First-principles data

- monoclinic Hg₈MgCdSe₈Te₂ (C2): GGA-PBEsol energy of mixing from Hg4CdSe4Te and Hg4MgSe4Te in the Imm2 structure 0.283 meV/atom